First-principles data

We ran r2SCAN on Co2VAl (Fm-3m) and found that its volume per atom is 12 Å^3/atom.
We ran r2SCAN on intermetallic Co$_{3}$Rh$_{3}$Al$_{2}$ (P4/mmm) (remark: the magnetic order is undecided) and found that its energetic preference for ferromagnetism over the lowest-lying alternative ordering is 2 meV per magnetic atom.
We ran r2SCAN on CdHfO3 (Pnma) and found that its modulus of rigidity (G) is 86 GPa and its tensile modulus is 223 GPa.
We ran r2SCAN+rVV10 on AgPa$_{3}$O$_{8}$ (silver protactinium oxide) (P-3m1) and found that its net magnetic moment μ is 0.0 μB/atom.